{"formula": "MgZn2Se2S", "sg": "Cm", "xc": "r²SCAN", "average volume per atom [Å3/atom]": 22.7}
{"formula": "Pt2GeSi", "sg": "Pmc21", "xc": "MACE-MPA-0 (machine-learned potential)", "average volume per atom [Å3/atom]": 16.0}